{"compound": "cyclo[C(CC)CCC(CH2)CHCH](ads) + O(ads) → cyclo[C(CC)CCC(CH)CHCH](ads) + OH(ads) on Ru(10-15)", "method": "optB88-vdW//rev-vdW-DF2", "remark": "not checked against measurements", "reaction energy E_rxn, non-interacting separate adsorbates [eV]": 0.72}
{"compound": "reaction CH3CH2C(O)CCHC* + O* → CH3CHC(O)CCHC* + OH* on the Mo(110) surface", "method": "optB88-vdW//rev-vdW-DF2", "remark": "not checked against measurements", "reaction energy E_rxn, non-interacting separate adsorbates [eV]": 0.95}